First-principles data

Compound & System & Theory & Remark & ¹⁷O quadrupole coupling constant (C_Q) [MHz] \\
\hline
amorphous InGaZnO4 (cooled at 3 K/ps) & O atom (bonded to 2 In and 1 Ga; 2.49 Å from the defect) at an O vacancy holding two H (charge +2; as one H on metal and a hydroxyl; the missing O was bonded to 3 In and 1 Zn; nearest metals In at 2.1 Å, In at 2.1 Å, In at 2.6 Å, Zn at 2.7 Å and Ga at 3.2 Å) & LAK on r²SCAN geometries & such values missed their lab check; a learned potential made the glass & 5.23 \\